Simulation summary

Compound, Space group, Theory, Result, experiment
Rb₂PtAs₂, Cmcm, r²SCAN+rVV10 and r²SCAN, effective LO phonon energy ħω_LO 13 meV, -
dolomite-type barium titanium borate, R-3, r2SCAN meta-GGA, low-frequency dielectric constant 16.7, "static permittivity 11.5 (ceramic, microwave frequency)"